Computed values

PBEsol on rescaled r²SCAN geometries run on osmium (No. 194), free-standing 1.9 nm thick (10-10) film, thickness 16 atomic layers, two Os-terminated surfaces, each cut 0.79 Å above the underlying layer, T = 300 K, I ∥ [0001] (remark: not checked against measurements; functionals differ widely on its moments) finished: ballistic conductance per width = 22.9 G₀/nm, ballistic conductance per cross-sectional area = 0.938 ×10¹⁵ S/m², ratio to the bulk's ballistic conductance per area = 0.649, ratio to the bulk's conductivity (at the same constant relaxation time) = 0.450
RPBE//rev-vdW-DF2 run on SiH3N(CH3)2/W(110) adsorption system (remark: the same calculation in rev-vdW-DF2 missed its lab check) finished: adsorption energy (negative if bound) = -2.05 eV, formation energy (against CH4(g), NH3(g), SiH4(g) and H2(g)) = 0.08 eV
scalar-relativistic r²SCAN run on pair of neutral Mn and Fe atoms in vacuum, lowest potential curve found, separated-atom asymptote set to zero (remark: not checked against measurements) finished: interaction energy (1.1 Å apart) = 30.03 eV, interaction energy (1.2 Å apart) = 16.36 eV, interaction energy (1.3 Å apart) = 8.982 eV, interaction energy (1.4 Å apart) = 5.158 eV, interaction energy (1.5 Å apart) = 2.990 eV, interaction energy (1.6 Å apart) = 1.956 eV
PBEsol on rescaled r²SCAN geometries run on cobalt disilicide (No. 225), free-standing 1.84 nm thick (111) film, 18-atomic-layer slab, Si-terminated on both sides, unrelaxed spacing of 0.77 Å to the subsurface Co layer finished: density of states at the Fermi level = 0.520 states/(eV atom)